DFT results

Calculations on the reaction O-H* + O-La(C5H5)2* → (O)2La(C5H5)* + CpH (later ligand exchange; following O-H* + LaCp3 → O-La(C5H5)2* + CpH; the grafted La is bonded to one O and two OH of the surface) on amorphous SiO2 with 4.1 OH per nm² (1.45 nm² cell) with r2SCAN+rVV10 (remark: one patch of a glass that a learned potential made) yield a highest occupied level of the slab (before the step, relative to vacuum) of -5.86 eV, a lowest unoccupied level of the slab (before the step, relative to vacuum) of -1.90 eV and a change in the cell's outward dipole (at the transition state, from the surface before the step) of -0.03 e Å.

Calculations on the etch step (*N)2(*NH)SiH + HCl(g) → (*N)2(*NH)SiCl + H2(g) (HCl replacing H) on β-Si3N4(0001) with 6.0 Si-H and 6.0 NH per nm² (simulation cell of 1.50 nm²) with r2SCAN+rVV10 yield a highest occupied level of the slab (after the step, with any gaseous product gone, relative to vacuum) of -5.35 eV, a lowest unoccupied level of the slab (after the step, with any gaseous product gone, relative to vacuum) of -0.79 eV and a change in the cell's outward dipole (after the step, with any gaseous product gone, from the surface before the step) of -0.16 e Å.

With r2SCAN+rVV10, we obtain for the reaction O-H* + O-Zr(C5H5)(NMe2)2* → (O)2Zr(C5H5)(NMe2)* + HNMe2 (later ligand exchange; following O-H* + ZrCp(NMe2)3 → O-Zr(C5H5)(NMe2)2* + HNMe2; the grafted Zr is bonded to one O of the surface) on dimerized silicon (100)-(2×1) whose dimers each carry one hydrogen atom and one OH group, the latter always on the same side of the row (in-plane supercell area of 1.18 nm²) (remark: its k-points omit Γ, so the gap may be too wide; may be largely strain) a highest occupied level of the slab (after the step, with any gaseous product gone, relative to vacuum) of -4.46 eV and a lowest unoccupied level of the slab (after the step, with any gaseous product gone, relative to vacuum) of -2.93 eV.

With r2SCAN+rVV10, we obtain for the etch step (*Si)2(*SiH)Ge(OH) + H2O(g) + H2O(g) → (*Si)2Ge(OH)2 + *SiH2 + H2O(g) (H2O breaking the Ge-Si dimer bond, with a second H2O as the proton's relay) on H/Si0.5Ge0.5(100)-(2×1) at a coverage of one H on each dimer atom (attack on the 2.46 Å bond of the Ge with pre-reaction bonds to O (1.81 Å) and Si (2.40, 2.41, 2.46 Å), in a cell of 1.22 nm²) (remark: its k-points omit Γ, so the gap may be too wide; one random arrangement of the alloy) a highest occupied level of the slab (before the step, relative to vacuum) of -5.11 eV, a lowest unoccupied level of the slab (before the step, relative to vacuum) of -3.45 eV, a highest occupied level of the slab (after the step, with any gaseous product gone, relative to vacuum) of -4.93 eV and a lowest unoccupied level of the slab (after the step, with any gaseous product gone, relative to vacuum) of -3.23 eV.

With r2SCAN+rVV10, we obtain for the etch step (*N)(*O)2Si(NH2) + HF(g) + HF(g) → (*O)2SiF(NH2) + *NH + HF(g) (HF breaking the Si-N back bond, with a second HF as the proton's relay) on NH2/OH/NH-terminated a-Si2N2O (1.7, 3.4 and 3.4 groups/nm², respectively) (fourfold-coordinated Si, initially 1.63/1.64 Å from its O neighbors and 1.71/1.72 Å from its N neighbors, 1.72 Å bond dissociates, 1.18 nm² simulation cell) (remark: its edge-sharing tetrahedra may be unusually reactive; one patch of a glass that a learned potential made; one site of one small amorphous model; the surface is metastable, as it has a lower form) a highest occupied level of the slab (after the step, with any gaseous product gone, relative to vacuum) of -5.44 eV, a lowest unoccupied level of the slab (after the step, with any gaseous product gone, relative to vacuum) of -1.08 eV and a change in the cell's outward dipole (after the step, with any gaseous product gone, from the surface before the step) of 0.09 e Å.